Simulation summary

Compound, Space group, System, Theory, Remark, Result
orthorhombic TaFeP, "Pnma, orthorhombic", -, AM05, doubtful: it includes the strain energy of another functional's geometry, formation enthalpy -1.02 eV atom⁻¹
rhombohedral La2ZnCrO6, "R-3, rhombohedral", "Al substitutional on Zn, sublattice concentration 1/4", GGA-PBEsol, -, total magnetic moment per cell 9 Bohr magnetons; highest spin magnetic moment among all atomic sites 1.861 Bohr magnetons
HfPd6Ag, P4/mmm, -, HSE12s, -, electronic density of states near the Fermi level (within about 0.4 eV) 0.470 states/eV per atom
monoclinic Cd5STe4, "Cm, monoclinic", "Se substitutional on Te (site 2 of 4), sublattice concentration 1/12", r2SCAN meta-GGA, -, substitutional energy -0.38 eV
monoclinic La6NSe3S2, "C2/m, monoclinic", "neutral missing La atom (site 1 of 2), 36-site supercell, all Δμ = 0 relative to the elemental phases", PET-OMAD-S (machine-learned potential), -, formation energy E_f 1.68 eV
tetragonal Sc2AuAg3, "P4mm, tetragonal", -, vdW-DF3-opt2, -, electronic density of states near the Fermi level (within about 0.4 eV) 0.413 states/eV per atom
orthorhombic GaAl2P2Sb, "Imm2, orthorhombic", -, HSE12, -, computed width of the largest electronic gap close to EF 1.684 eV; computed energy separation between the highest filled and lowest empty states 1.684 eV
(001)-oriented orthorhombic ZrRh8Sb2 surface, "Immm, orthorhombic", 6.1-Å-thick slab, r2SCAN meta-GGA, -, work function φ 4.76 eV
orthorhombic CSn3, "Pmmn, orthorhombic", -, OFR2, -, electronic density of states near the Fermi level (within about 0.4 eV) 0.364 states/eV per atom
tetragonal K2CuO2, "I4/mmm, tetragonal", -, PBEsol+U, -, magnetic moment 0.20 μB/atom
CaMgF4, -, "(001) film, about 8 Å thick (on the ordered crystal's own axes), with Br for the outermost F", HSE06 hybrid DFT, -, E_vac − E_CBM 2.07 eV
(100)-oriented tetragonal Ba6CaMg surface, "I4/mmm, tetragonal", 6.4-Å-thick slab, GGA-PBEsol, -, work function φ 2.44 eV
hexagonal Sr5InGa5, "P-6m2, hexagonal", "La substitutional on Sr (5-fold site), sublattice concentration 1/15", HSE06 hybrid DFT, -, substitutional energy -0.71 eV
MgZnTe2, -, "thin film exposing the (110) face, approximately 11 Å thick, with Se on the outermost Te sites", r2SCAN meta-GGA, -, valence band maximum below the vacuum level 5.70 eV
CrAlSe3, Cmc21, "neutral Cr interstitial, 30-atom cell", HSE06 hybrid DFT, -, computed energy separation between the highest filled and lowest empty states 0.250 eV; total magnetic moment per cell 24 Bohr magnetons; highest spin magnetic moment among all atomic sites 3.771 Bohr magnetons
(110)-oriented cubic Rb2MgCdF6 surface, "Fm-3m, cubic", 9.0-Å-thick slab, HSE12s, -, valence band maximum below the vacuum level 8.86 eV
monoclinic TiTa2W8, "C2/m, monoclinic", -, MACE-MPA-0 (machine-learned potential), -, volume per atom 16.4 Å^3/atom
Na2AgCl3, I4/mmm, -, GGA-PBEsol, -, volume per atom 21.1 Å^3/atom
La4Ni3PdZn2, Cm, -, GGA-PBEsol, -, volume per atom 20.2 Å^3/atom
orthorhombic ErSeI, "Pmmn, orthorhombic", "2D slab, 2 layers thick", r²SCAN+D3(BJ), not the ground state, magnetic moment 1.00 μB/atom
tetragonal CoCu3Al4, "P4/mmm, tetragonal", -, GGA-PBEsol, -, electronic density of states near the Fermi level (within about 0.2 eV) 0.328 states/eV per atom; spin polarisation in the vicinity of the Fermi level -8.86 %; GH 69.72 GPa; Young's modulus (Voigt–Reuss–Hill average) 179.9 GPa; C11 208.7 GPa; C12 112.7 GPa
(11-20)-oriented hexagonal RuCoNi2 surface, "P-6m2, hexagonal", 6.4-Å-thick slab, HSE06 hybrid DFT, "doubtful: the run may have ended in a false, metastable or unconverged electronic or spin state", magnetic moment 1.08 μB/atom
triclinic Na3Cu3P2S8, "P1, triclinic", -, PBEsol+D3, doubtful, harmonic average of the effective mass of holes over crystal directions 1.073 m_e
tetragonal Al4Si2SeS, "I-4, tetragonal", -, MS2, -, harmonic average of the effective mass of holes over crystal directions 0.644 m_e
Pt5Ni, -, "thin film exposing the (010) face, approximately 12 Å thick, with Cu on the outermost Pt sites", GGA-PBEsol, -, average nearest-neighbour interatomic distance 2.558 Å; separation of the outermost nuclei along the surface normal 8.997 Å; first-neighbor distance from a substitutional site to the film's host atoms 2.491 Å
tetragonal Cu2MoTe4, "I-4, tetragonal", "neutral Mo antisite on the Cu site, calculated in a cell of 35 atoms", r2SCAN meta-GGA, -, total magnetic moment per cell 1 Bohr magnetons; highest spin magnetic moment among all atomic sites 0.677 Bohr magnetons
rhombohedral MgHg2ZnS4, "R3m, rhombohedral", -, GGA-PBEsol, -, formation enthalpy -0.64 eV atom⁻¹
A15 V3Al, -, -, r²SCAN+SOC, -, electronic density of states near the Fermi level (within about 0.4 eV) 1.433 states/eV per atom
(11-20)-oriented trigonal Li2PbF6 surface, "P-31m, trigonal", 5.0-Å-thick slab, GGA-PBEsol, -, valence band maximum below the vacuum level 8.70 eV
monoclinic Li2Ba2ZrS5, "C2/m, monoclinic", -, HSE06 hybrid DFT, -, volume per atom 23.3 Å^3/atom
Au6Ag2Zn3, C2/m, "(001) surface, 10.3 Å film", optB88-vdW, -, electronic density of states near the Fermi level (within about 0.2 eV) 0.284 states/eV per atom
(110)-oriented tetragonal Fe3Pt2Ni surface, "P4/mmm, tetragonal", 3.7-Å-thick slab, r2SCAN meta-GGA, doubtful, spin polarisation in the vicinity of the Fermi level -57.72 %